Formula; Space group; Case; Functional; Linear thermal expansion at 300 K in dynamics under a universal potential [10⁻⁶/K]
MgCuSn; F-43m; temperature: 1200; PET-MAD, by classical dynamics at 300 K; 17.8
orthorhombic O6 Ta1 Tl1 W1; Ima2, #46; temperature: 1200; PET-MAD, by classical dynamics at 300 K; 4.2
LiRhZr2S6; R-3; temperature: 800; PET-MAD, by classical dynamics at 300 K; 20.1
monoclinic Ba1 Mo2 O4; P2₁/m, #11; temperature: 1600; PET-OMat, by classical dynamics at 300 K; 11.1